Computed values

With rev-vdW-DF2//r²SCAN+rVV10, we obtain for the etch step (*Ge)2SiCl2 + Cl2(g) → (*Ge)SiCl3 + *GeCl (Cl2 breaking the Si-Ge back bond; once the site has reacted with 1 Cl2; Ge in place of three of the site's Si neighbours) on dimer-reconstructed Si(100)-(2×1) surface with each dimer atom capped by one Cl (1.18 nm^2 surface supercell) (remark: r2SCAN+rVV10 missed its lab check on barriers; a lower path may exist; includes the strain of a crowded layer) an intrinsic barrier from the adsorbed state of 0.57 eV, a TS energy relative to separated reactants of 0.37 eV, a reverse activation barrier, E_a,rev of 2.67 eV and an overall energy barrier (largest energy rise from any state to any later state) of 0.57 eV. Calculations on an H atom (of a hydroxyl; nearest O at 1.044 and 1.43 Å; its O has Ga at 1.84 Å (which has 4 O), Ga at 1.94 Å (3 O)) at interstitial H (charge -1; as a hydroxyl; nearest metals Ga at 2.5 Å, Ga at 2.6 Å, Ga at 2.6 Å, Ga at 2.7 Å and Ga at 3.0 Å) in a-Ga2O3 with HSE06 on r²SCAN geometries (remark: such values missed their lab check, which had only other elements; a learned potential made the glass; metals trap two of the electrons, and in HSE06 such forms are almost never as stable as charge +1) yield a ²H NMR quadrupolar coupling parameter C_Q of 0.115 MHz and an electric field gradient asymmetry parameter of 0.11. Calculations on the reaction SiCl4* → SiCl3* + Cl* on Si-terminated TaSi2(10-12) with harmonic transition-state theory on optB88-vdW//rev-vdW-DF2 (remark: the same calculation in rev-vdW-DF2 missed its lab check on barriers) yield a log10(k_f/s⁻¹) at 200 °C of 6.5, a log10(k_f/s⁻¹) at 300 °C of 7.5, a log10(k_f/s⁻¹) at 400 °C of 8.2, a log10(k_rev/s⁻¹) at 300 °C, per site at unit coverages of -0.8 and a base-10 logarithm of the reactive sticking coefficient at 300 °C of -4.0. Calculations on the removal of OH from gaseous CoO(OH) to leave CoO with CCSD(T)//ωB97X-D3(BJ) (remark: not checked against measurements; some of this molecule's thresholds have a large triples correction) yield a bond strength (BDE, 0 K) of 3.97 eV. Calculations on the initial uptake of Mo(CO)6 after the inhibitor trimethoxy(phenyl)silane (100 Pa; a full layer wherever it stays) on clean Mo(110) vs. a-Si3N4, σ(NH2) = 4.3 nm⁻², σ(NH) = 4.3 nm⁻² (p_precursor = 10 Pa) with transition-state theory on rev-vdW-DF2//r²SCAN+rVV10 (no better than guessing on published processes) (remark: this method missed its lab check on sticking probabilities; first steps on ideal surfaces, not a film's selectivity; one patch of a glass that a learned potential made; the slab has a lower form; this approach missed its lab check on selectivity; uptake on Mo(110) is rough) yield a log10 of the ratio of the uptake rate on Mo(110) to that on Si3N4 at 150 °C of 13.2, a log10 of the ratio of the uptake rate on Mo(110) to that on Si3N4 at 250 °C of 11.5 and a log10 of the ratio of the uptake rate on Mo(110) to that on Si3N4 at 350 °C of 10.3. Calculations on a full inhibitor layer of methanethiol (bound by MeSH → CH3S* + ½ H2) on clean (110) surface of molybdenum (supercell area 1.54 nm², surface density 7.8 molecules per nm²) with r²SCAN+rVV10 (remark: its electronic state is in doubt) yield a work function (WF) of 2.42 eV. With binary-encounter-Bethe (BEB) theory on Hartree-Fock orbitals with an ωB97M-V threshold, we obtain for gaseous Si(tBu)Cl3 (name: (tert-butyl)trichlorosilane) (remark: not checked against measurements) a total electron-impact ionization cross section at 100 eV of 20.9 Å², a total electron-impact ionization cross section at 200 eV of 16.4 Å², a total electron-impact ionization cross section at 500 eV of 9.49 Å² and a total electron-impact ionization cross section at 1000 eV of 5.72 Å². With DFT-r2SCAN, we obtain for F_i at the (211) twin in C11b MoSi2 (best interstitial site found, one segregated atom per 0.85 nm² of boundary plane) (remark: not checked against measurements) a ΔE_seg (bulk interstitial reference in MoSi2, negative = segregation favored) of -3.06 eV. Calculations on aqueous-phase [In(C2F3O2)(H2O)5]2+ (octahedral, singlet, ligand bound by 1 carboxyl O; ligand, in any protonation state: trifluoroacetate) with B3LYP-D4/C-PCM with 12 explicit outer waters yield a mean coordination bond length ⟨In–O(carboxyl)⟩ of 2.207 Å, a mean bond length ⟨In–O_w⟩ of 2.193 Å, a no. of H-bonds donated to outer H₂O of 9 and a count of accepted hydrogen bonds from outer-sphere water of 1. Calculations on gaseous TaEt2 with ωB97M(2)//PBE0-D3(BJ) yield an energy of the quartet relative to the doublet of 27.3 kJ/mol. With r²SCAN+rVV10, we obtain for a ferroelectric o-phase (Pca21) Hf0.5Zr0.5O2 (111) layer between two grounded Ru (0001) contacts (6 cation planes thick, ordered alloy, at +1% biaxial strain, hcp Ru strained to fit the film, abrupt single-domain model, polarization counted from cubic fluorite, at the interface that the polarization points away from) (remark: not checked against measurements) a N_contacts/A for Hf(film)–Ru(electrode) of 15.2 per nm², a smallest interatomic separation between film-side Hf and electrode-side Ru of 2.98 Å and an avg. contact length, film Hf to electrode Ru of 3.41 Å. Calculations on the reaction O-H* + O-InMe2* → (O)2InMe* + CH4 (later ligand exchange; following O-H* + InMe3 → O-InMe2* + CH4; the grafted In is bonded to one O and one OH of the surface) on hydroxylated α-Al2O3(0001), with 15.3 bridging OH per nm² (1.37 nm² cell) with HSE06-D3(BJ)//r²SCAN+rVV10 (remark: not checked against measurements) yield an E_rxn to fully separated products of -0.41 eV, a surface reaction energy excluding product desorption of -0.63 eV and an energy required to desorb the gaseous product of 0.22 eV. With RPBE//rev-vdW-DF2, we obtain for the reaction Ir(MeCp)(chd)* + O* → Ir(MeCp)* + cyclo[CH(O)CHCH2CH2CHCH]* on Ir(111) (chd: 1,3-cyclohexadiene) (remark: the path may rise further; only an estimate, as no saddle converged) an activation barrier with respect to the separately adsorbed reactants of 1.16 eV. With rev-vdW-DF2//r²SCAN+rVV10, we obtain for the reaction Ga(NMe2)* + 2 F* → Ga vacancy + GaF2(NMe2)(g) at a top Ga atom (originally bonded to 5 F) on GaF3(01-12) at its fivefold site (2.01 nm² cell) (remark: not checked against measurements; a state may be metastable; a structure isn't fully relaxed; its electronic state is in doubt) a ΔE_des of the etch product of 2.68 eV. Calculations on the reaction ZnEt2 → ZnEt* + Et* (dissociative adsorption) on TiN(100) clean surface (periodic surface cell, 1.16 nm²) with r²SCAN+rVV10 (remark: this method missed its lab check on barriers) yield a forward reaction barrier from the adsorbed state of 0.67 eV, a transition state energy with respect to the isolated reactants of -0.61 eV, a barrier for the reverse reaction of 0.11 eV and an overall activation energy, largest rise from any state to a later one of 0.67 eV. Calculations on an adlayer of SiH on Si-terminated HfSi(210) (axes b < c < a) (1.07 nm² cell) with rev-vdW-DF2 (remark: not checked against measurements) yield a ΔE_f per adsorbate at 0.9 nm^-2 vs. SiH4(g) and H2(g), mean of -0.22 eV, a ΔE_f per adsorbate at 3.7 nm^-2 vs. SiH4(g) and H2(g), mean of -0.47 eV, a ΔE_f per adsorbate at 7.5 nm^-2 vs. SiH4(g) and H2(g), mean of -0.46 eV, a ΔE_f per adsorbate at 9.4 nm^-2 vs. SiH4(g) and H2(g), mean of -0.44 eV, a ΔE_f per adsorbate at 11.2 nm^-2 vs. SiH4(g) and H2(g), mean of -0.40 eV and a ΔE_f per adsorbate at 13.1 nm^-2 vs. SiH4(g) and H2(g), mean of -0.33 eV. Calculations on a Ga atom (bonded to 4 O; 2.93 Å from the defect) at interstitial H (charge +1; as a hydroxyl; nearest metals Ga at 2.3 Å, Zn at 2.4 Å, Ga at 2.5 Å, Ga at 2.9 Å and In at 3.3 Å) in amorphous In-Ga-Zn oxide (In:Ga:Zn = 2:1:2) with DFT-r2SCAN (remark: not checked against measurements; a learned potential made the glass; includes a lasting rearrangement of the glass; without the cell's charged background, about 0.2 eV higher per unit of positive charge; with the core hole its sign may differ) yield a ΔE_B(Ga 1s, initial state) with respect to the pristine-film Ga average of 0.20 eV and an initial-state Ga 1s core-level binding energy shift relative to the same atom in the defect-free structure of 0.02 eV. Calculations on an ordered monolayer of the sulfonic acid C8H18O3S (R-SO3H → RSO3* + ½ H2, R = octyl) on pristine (0001) facet of Co (molecular coverage 3.81 nm⁻², 1 per periodic cell) with rev-vdW-DF2 (remark: this kind of calculation missed its lab check; such changes were mostly too negative) yield a work function shift ΔΦ on coating of -0.54 eV. With DFT-HSE06, we obtain for substitutional aluminum on the silicon site in alpha-quartz SiO2 (charge 0, spin 1/2, about C1 symmetry, nucleus: O with 1 Si at 1.60 Å and 1 Al at 1.71 Å, 2.67 Å from the atom with the most spin) (remark: HSE06, which gave the structure, may spread the hole too far) a smallest-magnitude principal value of the ¹⁷O hyperfine tensor of 4.78 MHz, an intermediate-magnitude principal value of the ¹⁷O hyperfine tensor of 5.12 MHz, a ¹⁷O principal hyperfine coupling constant (largest in magnitude) of -61.0 MHz and a core contribution to the ¹⁷O Fermi contact term of 18.3 MHz. With r²SCAN+rVV10, we obtain for a 2-atom Ta cluster on graphene (lowest form found, unreacted with the surface) (remark: this method missed its lab check) a per-atom dissociation energy of the supported cluster into isolated adatoms of 1.47 eV, a detachment energy of one atom to an isolated adatom of 2.93 eV, a per-atom energy with the bulk metal as zero of 5.08 eV and a mean adsorption energy per atom relative to free atoms (positive = exothermic) of 3.22 eV. Calculations on wurtzite AlN co-doped with Li (16.7% of cation sites) and Ta (16.7% of cation sites) (fully relaxed, single Al32Li8Ta8N48 SQS, single domain) with r²SCAN+rVV10 (remark: not checked against measurements; functionals disagree widely) yield a piezoelectric constant e33 of 3.46 C/m². Calculations on gaseous AlMe(iPr) (name: isopropyl(methyl)aluminium) with ωB97X-D3(BJ) yield an energy of zero-point vibrations of 3.489 eV. Calculations on the dissociation of an isolated CH2(SiH3)2 molecule into SiH3CH2SiH2 and H⁻ upon capture of a free electron (parent molecule: 1,3-disilapropane) with B2GP-PLYP-D3(BJ)//ωB97X-D3(BJ) (remark: not checked against measurements) yield a thermochemical onset at 0 K of 3.30 eV. Calculations on the gas-phase dissociative ionization e⁻ + Sn(OMe)3 → Sn(OMe)2⁺ (rearranged) + OCH3 + 2 e⁻ with r²SCAN-D4//ωB97X-D3(BJ) (remark: not checked against measurements) yield a thermochemical onset at 0 K of 9.50 eV.